Computed values

orthorhombic Au2ZnAl2 (Pmmn)
functional: PET-MAD-S 1.6 (machine-learned potential)
V/N: 17.2 Å^3/atom

orthorhombic PbZn2CdSSe3 (Pmm2)
functional: PBEsol
V/N: 26.4 Å^3/atom

cubic Sr6AlGaO2 (Fm-3m)
functional: HSE12
V/N: 27.2 Å^3/atom

WSnS3Se (Imm2)
functional: r²SCAN
V/N: 23.4 Å^3/atom

In5CP4 (I4/m)
functional: PET-OMAD-S (machine-learned potential)
V/N: 19.0 Å^3/atom

monoclinic Bi2Sb4S3Te6 (Cm)
functional: rVV10
V/N: 31.9 Å^3/atom

tetragonal Au8Sn (I4/mmm)
functional: PET-OMAD-S (machine-learned potential)
V/N: 17.6 Å^3/atom

hexagonal CaPt6B2 (P6/mmm)
functional: PET-OMat-S (machine-learned potential)
V/N: 16.7 Å^3/atom

orthorhombic In4AlP3As2 (Imm2)
functional: r²SCAN
V/N: 25.6 Å^3/atom

CdPbO3 (R-3)
functional: r²SCAN
V/N: 14.0 Å^3/atom

rhombohedral AlIn2Ga3PAs5 (R3)
functional: r²SCAN
V/N: 24.1 Å^3/atom

tetragonal MgAg2GeO4 (I-4)
functional: r²SCAN
V/N: 13.7 Å^3/atom

tetragonal PtAg5 (P4/mmm)
functional: MACE-MPA-0 (machine-learned potential)
V/N: 17.5 Å^3/atom

tetragonal Au4Cu4In (I4/m)
functional: r²SCAN
V/N: 15.6 Å^3/atom

trigonal CdHgTe2 (P3m1)
functional: PBEsol
V/N: 34.4 Å^3/atom

rhombohedral SiSbSe3 (R-3)
functional: PET-OMat-S+D3(BJ) (machine-learned potential)
V/N: 25.6 Å^3/atom